DFT results

orthorhombic YF3 [Pnma], S at the F position, site 4c at 0.48 0.25 0.91 / HSE (remark: further charges may be stable) / emission FWHM at 300 K for hole capture in charge state -1: 0.71 eV